Simulation summary

At the PBEsol+DMFT level, CrRh2Sn (space group I4/mmm, No. 139) (-2% strain applied along the [110] axis) shows a largest lasting moment of a d shell in the paramagnet of 3.398 μB and a largest instantaneous moment of a d shell of 3.658 μB. According to PBEsol+DMFT, FeMnPd (space group I4mm, No. 107) (remark: not the ground state) has a largest lasting moment of a d shell in the paramagnet of 3.593 μB and a largest instantaneous moment of a d shell of 3.744 μB. At the PBEsol+DMFT level, MnP2V3 (space group I4mm, No. 107) shows a largest lasting moment of a d shell in the paramagnet of 2.696 μB and a largest instantaneous moment of a d shell of 3.065 μB. According to PBEsol+DMFT, Ni3In (space group Pm-3m) (+1.2% uniaxial strain along [001]) has a largest lasting moment of a d shell in the paramagnet of 0.210 μB, a largest instantaneous moment of a d shell of 1.002 μB and a mass enhancement of the quasiparticles of 1.913.